Simulation summary

compound & space group & case & method & result \\
\hline
Cr2Ag2SbS6 & C2/m & Mn substituting for Cr, 1 in 6 & HISS & theoretical widest band gap in the vicinity of the Fermi level 0.269 eV; theoretical energy gap between occupied and unoccupied states 0.269 eV; total magnetic moment per cell 16 μ_B; maximum spin magnetic moment on a single atom 4.000 μ_B \\
PtLa2Si2 & C2/m, no. 12 & - & PBEsol & heat of formation -0.99 eV per atom \\
Bi2NdO4I & P4/mmm, no. 123 & - & PBEsol+SOC & total magnetic moment per atom 0.36 μ_B/atom \\
Li2BaSrBi2 & P-3m1 & (11-20) surface, 9.9 Å film & PBEsol & surface energy 0.59 J m-2 \\
Sn3Zr2S7Se3 & Cm, no. 8 & ultrathin sheet, 1 layer & LDA & conduction band minimum below the vacuum level 5.57 eV \\
PtIr5 & P4/mmm, no. 123 & - & PET-MAD-S 1.6 (machine-learned potential) & c44 178.5 GPa; isotropic Poisson ratio (VRH) 0.252; isotropic aggregate VP 4.684 km/s; shear sound speed (polycrystalline) 2.697 km/s; Debye temperature ΘD from the average sound velocity 366.2 K \\
VMgO3 & Cmcm, no. 63 & - & HSE06 & theoretical widest band gap in the vicinity of the Fermi level 4.044 eV; theoretical energy gap between occupied and unoccupied states 4.044 eV; maximum spin magnetic moment on a single atom 0.784 μ_B \\
GaZnPdRh & - & thin (110)-oriented layer, about 8 Å thick & N12-SX & E_vac − EF 4.61 eV \\